Simulation summary

With r2SCAN meta-GGA, we obtain for YMg₂Au₂ (space group P2₁/m) a bare intraband plasma frequency ħω_p of 4.20 eV, a minimum Drude plasma frequency over polarization directions of 3.76 eV, a lowest bulk plasmon energy of 11.22 eV, a negative of the ratio of the real to the imaginary part of the permittivity at 633 nm of 0.66, a solar absorptance of an opaque sample of 33 % and a visible transmittance T_vis at a film thickness of 10 nm of 34 %.

With r2SCAN meta-GGA, we obtain for Y3Se2S (space group P-3m1) a bare intraband plasma frequency ħω_p of 5.56 eV, a minimum Drude plasma frequency over polarization directions of 5.45 eV, a lowest bulk plasmon energy of 2.87 eV, an above-plasmon transparency window width of 0.00 eV, a negative of the ratio of the real to the imaginary part of the permittivity at 633 nm of 2.6 and a solar absorptance of an opaque sample of 28 %.